[WC] ZrS2, sheet, +1.5% uniaxial strain along a shortest lattice vector (remark: without LO-TO splitting): maximum zone-center phonon frequency (no LO-TO splitting) = 340 cm⁻¹
[DFT (LDA)] AlBN2 [Pmm2]: electron effective mass = 0.50 m_e